DFT results

| formula | space group | system | theory | out-of-plane strain ε_⊥ for the (0001) orientation [%] |
|---|---|---|---|---|
| 4H-stannic sulfide | No. 186 | biaxial ε_∥ = +1%, (0001) plane | r²SCAN+D3(BJ) | -0.861 |